First-principles data

## WCoB [Pnma]
r2SCAN results
ΔHf: -0.37 eV atom⁻¹

## tetragonal Zn2SnSe4 [I-42m, tetragonal]
HSE06 results
theoretical E_gap: 2.06 eV